Task: estimate the r²SCAN+rVV10 result for the etch step (*Si)2SiBr2 → the surface without it + SiBr2(g) (SiBr2 leaving; once the site has reacted with 1 HBr) on Si(100)(2×1) with two H atoms per dimer (one on each Si) (1.18 nm² cell) (remark: the saddle covers only part of the step).
Answer: ZPE correction to Ea -0.04 eV

Q: What does r²SCAN+rVV10 give for the reaction O-GaMe2* + Me2NNH2 → O-GaMe(NHNMe2)* + CH4 (co-reactant's ligand exchange; following O-H* + GaMe3 → O-GaMe2* + CH4; the grafted Ga is bonded to one O and one OH of the surface) on α-cristobalite SiO2(101) with a single-silanol surface concentration of 4.9 × 10¹⁴ cm⁻² (1.63 nm² cell)?
A: The change in zero-point energy from the adsorbed initial state to the transition state is -0.13 eV, the zero-point energy correction to the transition-state energy relative to the separated reactants is -0.09 eV and the ΔE_ZPE of reaction, separated products minus separated reactants is -0.07 eV.